Computed values

* orthorhombic Ba-Sn compound BaSn (Cmcm, No. 63), (001) surface, film 9.5 angstroms in thickness: DFT-PBE mean NN distance 3.305 Å, slab thickness between the outermost nuclei 7.430 Å, shortest nearest-neighbor distance 2.917 Å